First-principles data

When AlN (P63mc) is measured, the static permittivity is 8.5 (wurtzite, 300 K). When wurtzite AlN is calculated with r2SCAN, the static dielectric constant is 8.2.

We ran SOGGA11 on B2PAs in P-4m2 (at 12 GPa) (remark: doubtful) and found that its static dielectric constant is 10.1.

We ran PBEsol on MgCu2SiTe4 in I-42m (remark: doubtful) and found that its static dielectric constant is 12.8.

We ran r2SCAN on CaAlInO4 in P21/m and found that its static dielectric constant is 12.4.

When Ca2V2O7 in P-1 is calculated with r2SCAN, the static dielectric constant is 13.6.

We ran PBEsol on KNaPb2Br6 in R3 (+2.4% uniaxial strain along [1-100]) and found that its static dielectric constant is 16.2.

When K2SeI4 in I4/mmm is calculated with LDA, the static dielectric constant is 8.9.

We ran r2SCAN on Sr2CaPbTe4 in P2/m (+1% uniaxial strain along [001]) and found that its static dielectric constant is 17.6.